Calculated properties

the gas-phase ligand exchange Ir(cod)Cp + Al(CH3)3 → Ir(CH3)(cod) + Al(CH3)2Cp (cod: 1,5-cyclooctadiene) was studied in r2SCAN-D4//ωB97X-D3(BJ) (remark: not checked against measurements; the saddle lies below the separated products; part of the path wasn't followed, so the barrier may be higher), where its enthalpy barrier at 298 K with respect to the free reactants on the singlet potential energy surface equals 20.5 kJ mol⁻¹. the gas-phase ligand exchange TiF4 + TiCl4 → TiClF3 + TiCl3F was studied in PW6B95-D3(BJ)//ωB97X-D3(BJ) (remark: not checked against measurements), where its enthalpy of reaction at 298 K equals 4.6 kJ mol⁻¹. Within RPBE//r2SCAN+rVV10, the ligand transfer F* + B(CH3)3 → CH3* + BF(CH3)2, which hands CH3 to a top Al atom (originally bonded to 2 O and 2 F) on amorphous Al2O3 with 7.2 F per nm² (1.11 nm² cell) (remark: r2SCAN+rVV10 missed its lab check on barriers; a more strongly bound state lies off this path; one patch of a glass that a learned potential made; the surface is metastable, as it has a lower form) is found to have a maximum energy climb along the path through desorption, from any state to a later one of 0.92 eV. Within RPBE//rev-vdW-DF2, the reaction Ni(EtCp)2* → Ni(EtCp)* + (EtCp)* on Al/Ni-terminated NiAl(110) precovered with 21.9 Ni per nm² (cell cross-section 1.64 nm^2) (remark: may include the slab's own magnetism; the program warned about an electronic state; the path may rise further; only an estimate, as no saddle converged) is found to have an apparent activation barrier, referenced to the gas-phase reactant of 0.90 eV. the reaction AlH2(N(CH3)2)* → AlH2* + N(CH3)2* on Al/Cu-terminated η2-CuAl(001) (axes b < c < a) was studied in harmonic transition-state theory on r2SCAN+rVV10//rev-vdW-DF2 (remark: the same calculation in rev-vdW-DF2 missed its lab check on barriers), where its log10 k_f(200 °C) in s⁻¹ equals 0.0, its log10 k_f(300 °C) in s⁻¹ equals 2.3, its log10 k_f(400 °C) in s⁻¹ equals 3.9, its common logarithm of the rate constant of the back reaction in s⁻¹ per site, at 300 °C and unit coverages equals 7.3 and its log10 of the reaction probability per incident gas molecule at 300 °C equals 0.0. Within r2SCAN+rVV10, a Cl atom (in Cl4Ta; bonded to Ta; accepting an H bond from O; one of 4 alike) of the adsorbed product of the step O-H* + TaCl5 → O-TaCl4* + HCl on a-Ta2O5 functionalized with OH at 4.7 groups/nm² (adsorbate coverage of 0.79 per nm²) (remark: one small patch, and a learned potential made the glass; the surface is metastable, as it has a lower form; the product may have lower forms) is found to have a length of the Cl–Ta bond of 2.40 Å, a H···A hydrogen-bond length (accepted from O) of 2.20 Å and a height h above the top non-H atom of the adsorbate-free slab of 0.4 Å. Within PW6B95-D3(BJ)//ωB97X-D3(BJ), the product complex of the gas-phase silylation MoHCp(CO)3 + SiH4 → MoH(SiH3)(CO)3 + CpH (singlet state) (remark: not checked against measurements) is found to have a 298 K enthalpy referenced to the isolated reactants of 62.7 kJ mol⁻¹. Within optB88-vdW//rev-vdW-DF2, the reaction H2* → 2 H* on Ir(111) precovered with 5.8 N per nm² (1.03 nm² cell) (remark: the same calculation in rev-vdW-DF2 missed its lab check on clean surfaces' barriers; the saddle is mainly another motion than the bond's breaking; the clean surface's value is doubtful) is found to have a change in apparent activation energy relative to the clean surface, both measured from the gas phase of -0.05 eV. Within optB88-vdW//rev-vdW-DF2, the reaction SiH3Cl* → SiH3* + Cl* on Si-terminated tetragonal MoSi2(112) precovered with 3.6 (Cp) per nm² (cell cross-section 1.65 nm^2) (remark: the same calculation in rev-vdW-DF2 missed its lab check on clean surfaces' barriers; the barrier may be too high, as the path starts above the reactants' lowest state; the layer rearranges into a higher form than its reference, and a lower one may exist; the search may have missed a lower arrangement of the layer; the clean surface's cell may differ in width) is found to have a change in apparent activation energy relative to the clean surface, both measured from the gas phase of 0.88 eV. Within binary-encounter-Bethe (BEB) theory on Hartree-Fock orbitals with an ωB97M-V threshold, gaseous Ti(vinyl)(NMe2)3 (name: tris(dimethylamido)(vinyl)titanium) (remark: not checked against measurements) is found to have a maximum total EI cross section of 31.6 Å² and an electron impact energy at maximum σ_ion of 76 eV. Within TASK on r2SCAN geometries, heavily titanium-doped GaN (P63mc, 6.25% of the gallium replaced, 2.7×10²¹ dopant atoms/cm³) (periodic neutral doping, host r2SCAN lattice, single mirror plane at the site, without spin-orbit coupling) (remark: the same calculation in HSE06 missed its lab check; another form is close in energy, and other methods may prefer it; dopant states pin the Fermi level, so the carrier count is an estimate) is found to have a Burstein–Moss shift ΔE_BM (undoped host, rigid bands, same electron concentration) of 0.514 eV, an optical effective mass for the same electron doping modeled by a rigid Fermi-level shift in the undoped host of 0.275 mₑ and a bare plasma frequency ω_p of the pristine host under rigid-band n-type doping to the same carrier density of 0.908 eV. An O atom (bonded to 4 In; 3.42 Å from the defect) at an O vacancy holding one H (charge +1; as H on metal; the missing O was bonded to 3 In; nearest metals In at 2.0 Å, In at 2.3 Å, In at 2.3 Å, Zn at 3.0 Å and In at 3.4 Å) in indium zinc oxide (amorphous, 5 In per 1 Zn) was studied in DFT-r2SCAN (remark: such values missed their lab check; a learned potential made the glass), where its ¹⁷O quadrupole coupling constant (C_Q) equals 2.05 MHz and its asymmetry parameter of the nuclear quadrupole interaction equals 0.34. Within HSE06 on r2SCAN geometries (VASP), Cu interstitial at the (111) intrinsic stacking fault in aluminum antimonide (AlSb) (space group F-43m) (in the q = +1 charge state) (remark: not checked against measurements; uncertain by about 0.005 eV from the potential step across the fault) is found to have a minimum segregation energy over sites in the planar fault, for the side of the polar fault on which the defect has the lower energy, negative if bound to the fault of -0.053 eV. Within PBE0-D3(BJ)//ωB97X-D3(BJ), the gas-phase dissociation Mg(OiPr)2 → Mg(OiPr) + OiPr (remark: not checked against measurements) is found to have an energy required to break the bond at T = 0 K of 3.81 eV. The 78 O atoms in indium zinc oxide (amorphous, 1 In per 5 Zn) (sample 4, generated by quenching, no defect introduced) was studied in DFT-r2SCAN (remark: not checked against measurements; a learned potential made the glass), where its initial-state ΔBE(O 1s), avg. of the 14 atoms bonded to 2 In + 2 Zn vs. avg. of all O equals 0.11 eV, its initial-state ΔBE(O 1s), avg. of the 3 atoms bonded to 1 In + 2 Zn vs. avg. of all O equals -0.27 eV, its initial-state ΔBE(O 1s), avg. of the 25 atoms bonded to 1 In + 3 Zn vs. avg. of all O equals -0.03 eV and its mean initial-state ΔE_B(O 1s) for the 31 sites with O–Zn coordination number 4 (zero at the mean of all O sites) equals 0.00 eV. Zn_3/CH3–Si(111) (one CH3 on each top-layer Si atom) (unreacted with the surface) was studied in DFT-PBEsol (remark: the same calculation in r2SCAN+rVV10 missed its lab check; may include a change of the surface itself), where its heaped or upright minus flat-lying energy difference equals 0.08 eV. The Mg-vacancy pair (Mg_{Zn}–v_{O}) in zincite (zinc(II) oxide) (spin state with total moment 0 μB for defect charge +2 and 1 μB for defect charge +1) was studied in HISS + one-dimensional multiphonon theory with HSE06 coupling (remark: one charge is never the lowest (negative U); the pair isn't bound at some charges; from an extrapolated curve; near or past the s-wave limit, so it only shows fast capture; such values missed their lab check badly, and real capture can be far faster), where its σ_n(T = 300 K) for direct multiphonon capture of an electron at a defect of charge +2 equals 3.1e-12 cm². A recoiling Al atom in AlAs (space group F-43m) (bonded to 4 As, 144-atom cell at 0 K, kicked along [1 1 0.17], 28° from pointing at a bonded neighbour, on a line that passes 0.5 Å from the Al atom 4.0 Å ahead, one trajectory after a recoil of 17.2 eV) was studied in r2SCAN molecular dynamics, where its E_pot(t = 4.09 fs) − E_pot(perfect crystal) equals 1.23 eV, its E_pot(t = 5.14 fs) − E_pot(perfect crystal) equals 2.03 eV, its E_pot(t = 7.34 fs) − E_pot(perfect crystal) equals 4.36 eV, its E_pot(t = 11.14 fs) − E_pot(perfect crystal) equals 8.06 eV, its E_pot(t = 17.21 fs) − E_pot(perfect crystal) equals 5.16 eV and its E_pot(t = 24.36 fs) − E_pot(perfect crystal) equals 4.13 eV. Within ωB97M-V//ωB97X-D3(BJ), the oxidative addition reaction RhCl(CO) + H2S → RhH(SH)Cl(CO) in the gas phase (remark: this method missed its lab check on activation energies) is found to have an enthalpy barrier at 298 K with respect to the free reactants on the singlet potential energy surface of -52.5 kJ mol⁻¹. Cd on Ga's site next to F on N's site in wurtzite GaN (space group P63mc) (charge -1, atom: Cd with 3 N at 2.17 to 2.26 Å and 1 F at 2.24 Å, part of the defect) was studied in HSE06 ΔSCF on r2SCAN geometries (remark: such values missed their lab check, which had only other elements), where its Cd 3d binding energy minus that of cadmium substituting for gallium in charge state -1 equals 0.19 eV. interstitial O near the interface of HfSiO4 on Si(001) (7.1 Å into the amorphous HfSiO4 from interface 2, the lower (001) face of Si against HfSiO4, bonded to 1 Hf + 1 O at charge 0, bonded to 1 Hf + 1 Si at charge -2) was studied in DFT-HSE06 (remark: one site in one model; shallow levels aren't counted), where its most stable charge state over the full Si bandgap equals -2 e. Within DFT-r2SCAN, a Ga atom (bonded to 4 O; 3.87 Å from the defect) at interstitial H (charge -1; as a hydroxyl; nearest metals Ga at 2.3 Å, Zn at 2.4 Å, In at 3.0 Å, Ga at 3.1 Å and In at 3.1 Å) in non-crystalline In–Ga–Zn oxide with [In]:[Ga]:[Zn] = 1:1:2 (remark: not checked against measurements; a learned potential made the glass; it may ionize in a larger cell; metals trap two of the electrons, and in HSE06 such forms are almost never as stable as charge +1; without the cell's charged background, about 0.2 eV higher per unit of positive charge; with the core hole its sign may differ) is found to have a Ga 1s BE shift (initial state only) vs. mean Ga BE of the defect-free film of 0.01 eV and a ΔE_B(Ga 1s, initial state) with respect to the same site in the defect-free cell of -0.10 eV. W on Hf's site in HfZrO4 (space group Pc) (polar orthorhombic phase, Hf and Zr in alternate (001) planes, charge -2, spin 1, about C1 symmetry, nucleus: Zr with 7 O at 2.04 to 2.27 Å, 3.42 Å from the atom with the most spin) was studied in r2SCAN on HSE06 geometries (remark: hardly checked against measurements for such a metal; this charge is never the stable one; the isotropic part is numerically unsure by about 3 MHz; the isotropic part lacks core polarization; in a test radical the isotropic part was over 25% off the all-electron value), where its a_iso(⁹¹Zr) equals -7.14 MHz. Within HSE06 on r2SCAN geometries, MgZnO2 (Pmc21) with Ge on 12.5% of the Mg sites (2.6×10²¹ cm⁻³) (ordered alloy, periodic array of neutral dopants, at the undoped r2SCAN lattice, no spin-orbit coupling) (remark: not checked against measurements; the host is distorted throughout the cell) is found to have a calculated E_LUMO − E_HOMO of the doped cell over the sampled k-points of 2.805 eV.